Simulation summary

Task: estimate the r²SCAN result for the trigonal Pt3CuSn4 (10-11) surface (P-3m1).
Answer: specific surface energy 1.08 J m⁻²

Task: estimate the HSE06 result for inverse spinel Mg2TiO4 (Imma).
Answer: calculated minimum direct energy gap 4.48 eV, theoretical density 3.57 g/cm³ and formation energy ΔEcp relative to the most competing phases 22 meV atom⁻¹
Experimentally, Mg2TiO4 (Fd-3m) has a density of 3.53 g/cm³ (298 K).

Task: estimate the r²SCAN result for tetragonal Ir9HgGa8 (P4/nmm).
Answer: theoretical density 16.02 g/cm³, formation energy ΔEcp relative to the most competing phases 42 meV atom⁻¹, cohesive energy Ec 5.18 eV/atom and DOS at EF 0.24 per eV per atom

Task: estimate the r2SCAN+rVV10 result for trigonal ThTe2 (P-3m1) (temperature: 700, phases: crystal).
Answer: V_cryst (AIMD, 700 K) 41.14 A^3/atom

Q: What does r²SCAN give for claudetite As2O3 (P2_1/c)?
A: The magnetic moment is 0.00 μ_B/atom.

Q: What does r²SCAN give for Cu2SnP (R-3m)?
A: The magnetic moment is 0.00 μ_B/atom.

Task: estimate the r²SCAN result for TiSi15C16 (I-43m).
Answer: average volume per atom 10.5 A^3/atom

Task: estimate the HSE06 result for triclinic BaLa6O4(PO4)4 (P-1).
Answer: average volume per atom 14.4 A^3/atom

Q: What does the study of doping limits (r2SCAN, against HSE06's band edges) give for monoclinic CsIr(SO4)2 (C2/m)?
A: The n-type doping limit below the CBM is 2.34 eV.

Q: What does the study of adsorption in HSE06 (starting from r2SCAN's structures) give for the (31-2) surface of Ta2Nb3C4 (C2/m)?
A: The adsorption energy E_ads of O at the HSE06 level is -1.13 eV.

Task: estimate the GW (G₀W₀@r2SCAN) result for tetragonal Pb16PdZr3Ti12O48 (P4mm) (start: r²SCAN).
Answer: calculated Eg 2.62 eV

Q: What does r2SCAN+rVV10, against HSE06's band edges give for Cd-site Ag in tetragonal ordered Mg0.8Cd0.2Te (I-4)?
A: The acceptor ionization energy is 0.88 eV, the ionisation energy of the defect's deepest level with respect to the closer band edge is 0.88 eV, the peak position of the acceptor luminescence band is 1.84 eV and the classical capture barrier is 3.61 eV.

Q: What does r²SCAN give for the C40 TiSi2 (11-20) surface?
A: The specific surface energy is 1.86 J m⁻².

Task: estimate the r2SCAN, from the Fermi surface result for orthorhombic MnAl (Pnma).
Answer: mean plasma frequency 4.70 eV

Task: estimate the BEEF-vdW against the same mixture relaxed again result for orthorhombic BeAl2SnN4 (Pmn2_1) (compare: mixture).
Answer: formation energy from competing phases (BEEF-vdW) 98 meV atom⁻¹

Task: estimate the r2SCAN+rVV10 result for monoclinic Ga12SbAs2P9 (Cm).
Answer: magnetic moment 0.00 μ_B/atom

Task: estimate the r²SCAN result for monoclinic Ni5Zn3In2 (C2/m).
Answer: ΔEf -0.16 eV/atom

Task: estimate the r²SCAN result for cubic Ba7Ta8O24 (Pm-3m).
Answer: formation energy ΔEcp relative to the most competing phases 26 meV atom⁻¹

Q: What does r2SCAN+U, with HSE06's ε∞ give for Sr7PbCu16O24 (Pmmm)?
A: The εs is 13.7.

Q: What does HSEsol give for orthorhombic Ac4Be3O9 (Amm2)?
A: The ΔEf is -3.19 eV/atom.

Task: estimate the r²SCAN result for tetragonal Co4PtB3 (I4/mcm).
Answer: largest atom-resolved magnetic moment 1.43 μ_B, volume magnetization μ0M 0.00 T, spin polarization ratio at the Fermi energy (absolute value) 0.00 % and E(lowest non-FM order) − E(FM) -22.5 meV per magnetic atom

Task: estimate the r²SCAN result for the orthorhombic LuNi3B2 (130) surface (Cmmm) (spin-paired calculation).
Answer: specific surface energy 2.23 J m⁻²

Task: estimate the r2SCAN+rVV10 result for Rb2AsP2 (Fmmm).
Answer: ΔEf -0.54 eV/atom

Task: estimate the G₀W₀@r2SCAN (with r2SCAN's spin-orbit coupling added) result for rhombohedral BaSrSb2O6 (R3).
Answer: smallest direct bandgap in single-shot GW (G₀W₀) with spin–orbit effects 3.08 eV and smallest vertical gap minus band gap by single-shot GW including spin-orbit effects 0.95 eV